Calculated properties

HSE06 on r2SCAN geometries predicts that an O atom (bonded to 3 Ga at 1.85 to 1.87 Å) in amorphous In-Ga-Zn oxide (In:Ga:Zn = 3:2:1) (defect-free, quenched sample 1) (remark: such values missed their lab check; a learned potential made the glass) has an oxygen-17 quadrupolar coupling C_Q of 4.95 MHz. r2SCAN-D4//ωB97X-D3(BJ) gives the gas-phase dissociative ionization e⁻ + Ga(MeCp) → Ga + MeCp⁺ + 2 e⁻ (remark: not checked against measurements; a ground state's spin is unsure) a minimum energy thermochemically required for the reaction at 0 K of 11.31 eV. RPBE predicts that D022 TaNi₃ (remark: not checked against measurements) has a specific Sharvin conductance, (001) plane of 0.489 ×10¹⁵ S/m², a specific Sharvin conductance, (100) plane of 0.539 ×10¹⁵ S/m², a specific Sharvin conductance, (110) plane of 0.587 ×10¹⁵ S/m², a specific Sharvin conductance, (101) plane of 0.529 ×10¹⁵ S/m², a specific Sharvin conductance, (111) plane of 0.575 ×10¹⁵ S/m² and an orientation-averaged ballistic conductance per unit area of 0.541 ×10¹⁵ S/m². B3LYP-D4/C-PCM with no outer waters gives aqueous [Ge(H2SiO4)(OH)4]²⁻ (trigonal bipyramidal, singlet, ligand bound by 1 O, protonated at O ×2; ligand, in any protonation state: silicate) a highest normal-mode frequency (harmonic) of 3824 1/cm. r2SCAN on r2SCAN+rVV10 geometries predicts that a surface Ru atom (bonded to 9 Ru, and to Si of the adsorbate; level with the adsorbate-free surface's top heavy atom) beside reacted SiH3 (split into SiH (on Ru) and 2 × H (on Ru)) on clean Ru(0001) (coverage = 0.99/nm2) (remark: other products may be lower) has an initial-state Bader charge of Ru (no core hole) of -0.26 e and a QTAIM charge of Ru in the presence of the core hole, including the hole's charge of -0.53 e. HSE06 hybrid DFT predicts that a Sb-vacancy complex in Si (charge -2, spin 1/2, about D3d symmetry, nucleus: Si with 4 Si at 2.36 to 2.38 Å, 3.95 Å from the atom with the most spin, mean of 6 alike) (remark: probably depends on the cell's size; sensitive to the k-mesh; rough, as it's sensitive to the k-mesh; the isotropic part lacks core polarization) has a Fermi-contact hyperfine coupling a for silicon-29 of -8.18 MHz and a silicon-29 dipolar hyperfine coupling constant (A∥ − A_iso)/2 of -1.28 MHz. r2SCAN meta-GGA gives a Zn atom (bonded to 4 O at 1.91 to 2.13 Å) in amorphous oxide with a metal composition of In:Ga:Zn = 2:1:1 (undefected host, quenched structure no. 5) (remark: such values missed their lab check; a learned potential made the glass) a C_Q(⁶⁷Zn) of 28.1 MHz and an asymmetry parameter η of the electric field gradient tensor of 0.40. GGA-PBEsol predicts that O occupying an interstitial site at the coincidence-site-lattice (CSL) interface of tetragonal MoSi₂(110) and WC-structured TaN(0001) with Ta termination (1 solute per 0.71 nm², 4:9 surface unit cell match, twist angle 0.1°, TaN strain 2.8% and 2.5%) (remark: not checked against measurements; an idealized interface, with no sites tried inside the TaN) has a segregation energy at the most stable site, relative to an interstitial site in bulk MoSi₂ (negative = favourable) of -4.06 eV. HSE06 hybrid DFT predicts that O vacancy near the amorphous HfO₂/amorphous InGa₃Zn₂O₈ interface (at a depth of 0.1 Å in amorphous HfO₂ from interface 2, with 2 Hf, 1 In and 1 Zn nearest neighbors) (remark: one site in one model; one charge is only metastable; the defect moves or rebonds away from this site; not converged with the cell's size; a lower structure may be missing; this method missed its lab check) has a trap energy ET − EV for the +2/+1 transition, with respect to the a-InGa₃Zn₂O₈ valence band of 4.42 eV, an EC − Et (+2/+1, a-InGa₃Zn₂O₈) of -1.56 eV, a trap energy ET − EV for the +2/+1 transition, with respect to the a-HfO₂ valence band of 4.36 eV, an EC − Et (+2/+1, a-HfO₂) of 1.20 eV, a trap energy ET − EV for the +2/0 transition, with respect to the a-InGa₃Zn₂O₈ valence band of 3.50 eV and an EC − Et (+2/0, a-InGa₃Zn₂O₈) of -0.64 eV. DD-r2SCAN + one-dimensional multiphonon theory with HSE06 coupling gives Ti on Hf's site in HfO2 (space group Pca21) (net spin 2 μB at charge +2 and 1 μB at charge +1) (remark: the same atoms are lower as another defect; from an extrapolated curve; such values missed their lab check badly, and real capture can be far faster) a hole trapping cross-section at 300 K, direct multiphonon mechanism, trap charge +1 before capture of 1.2e-16 cm². harmonic transition-state theory on r2SCAN+rVV10//rev-vdW-DF2 gives the MoSi₂(110) surface step MoOBr₃(a) → MoOBr₂(a) + Br(a) (tetragonal phase, Mo/Si-terminated) (remark: the same calculation in rev-vdW-DF2 missed its lab check on barriers) a log10 of the forward rate constant in s⁻¹ at 200 °C of 10.9, a log10 of the forward rate constant in s⁻¹ at 300 °C of 11.2, a log10 of the forward rate constant in s⁻¹ at 400 °C of 11.5 and a log10 kb (s⁻¹ per site, unit coverages) at 300 °C of 11.9. r2SCAN meta-GGA predicts that a substitutional I dopant in Al (space group Fm3̄m) has a defect relaxation volume (216-site supercell) of 20.0 Å³ and a shortest defect–Al distance of 2.96 Å. transition-state theory with Eckart tunneling on ωB97M-V//ωB97X-D3(BJ) predicts that the exchange reaction BCl₃(g) + AlH(CH₃)₂(g) → BHCl₂(g) + Al(CH₃)₂Cl(g) (remark: not checked against measurements; in ωB97M-V at 300 °C it's limited by collisions, so only an upper bound; overstated, as the saddle lies below the reactants) has a base-10 logarithm of the high-pressure-limit probability of reaction per collision at 100 °C of 0.0, a base-10 logarithm of the high-pressure-limit probability of reaction per collision at 200 °C of 0.0, a base-10 logarithm of the high-pressure-limit probability of reaction per collision at 300 °C of 0.0 and a base-10 logarithm of the high-pressure-limit probability of reaction per collision at 400 °C of 0.0. transition-state theory on r2SCAN+rVV10 predicts that the reaction [C8H17S]* + HfCl4 → Cl* + [C8H17S]HfCl3 at a full inhibitor layer of 1-octanethiol (bound by OctSH → C8H17S* + ½ H2; 6.1 per nm²), less one molecule per cell, on bare Cu(111) (1.48 nm² cell, gas at 10 Pa) (remark: not checked against measurements; from a constrained structure, not a true saddle; the products lie above the transition state; the separated products may be too high; the top may be a constrained point on the way into the layer; with estimated vibrations) has a log10(net TOF / s⁻¹) at 150 °C, without competing reactions of -11.3, a log10(net TOF / s⁻¹) at 250 °C, without competing reactions of -9.3 and a log10(net TOF / s⁻¹) at 350 °C, without competing reactions of -7.9. r2SCAN-D4//rev-vdW-DF2 predicts that solid Sn(C10H22Se2)Cl4 (C10H22Se2 has SMILES CCCC[Se]CC[Se]CCCC) (C2/c molecular crystal with 2 formula units in the primitive unit cell) (remark: the same calculation in rev-vdW-DF2 missed its lab check on differences between like compounds) has an E_sub (no ZPE or thermal corrections) of 167.9 kJ/mol, an enthalpy of sublimation at 298 K of 163.6 kJ/mol and a static sublimation energy (D4 dispersion term only) of 78.7 kJ/mol. r2SCAN+rVV10 on rescaled rev-vdW-DF2 geometries gives outward diffusion of N at the Rh(100) surface (1.7 N atoms/nm², from its most stable site 2.15 to 4.3 Å deep to that up to 2.15 Å deep) an Ea (overall, without ZPE) of 1.40 eV.